TaHfS3Se in P3m1, neutral vacant S site (Va_S) (site 1 of 3), 24-atom cell, from the pure elements by PBE+D3(BJ) → E_form 3.91 eV